Calculated properties

## C₁₃H₁₉NO₄ (P2₁)
r2SCAN results
band gap Eg neglecting spin-orbit coupling (r2SCAN): 3.80 eV

## C8H16N2O6S (C2/c)
r2SCAN results
band gap Eg neglecting spin-orbit coupling (r2SCAN): 3.48 eV

## BaTe (Pm-3m)
r2SCAN results
band gap Eg neglecting spin-orbit coupling (r2SCAN): 1.15 eV

## Pb₄Zr₃TiO₁₂ (PZT 75/25) (P1)
r2SCAN results
band gap Eg neglecting spin-orbit coupling (r2SCAN): 3.17 eV

## Ba₈Sb₄H₂O (I4/mmm)
r2SCAN results
band gap Eg neglecting spin-orbit coupling (r2SCAN): 0.93 eV

## RbKPdS2 (Imm2)
r2SCAN results
band gap Eg neglecting spin-orbit coupling (r2SCAN): 1.33 eV

## Na₅TlBr₆ (C2/m)
r2SCAN results
band gap Eg neglecting spin-orbit coupling (r2SCAN): 4.29 eV

## C₅H₁₂ClN₃O₂ (P2₁)
r2SCAN results
band gap Eg neglecting spin-orbit coupling (r2SCAN): 4.81 eV